Calculated properties

Within PET-OMAD-S (machine-learned potential), Au$_2$Ag (space group Immm) (remark: without LO-TO splitting) is found to have a maximum zone-center phonon frequency (no LO-TO splitting) of 134 1/cm.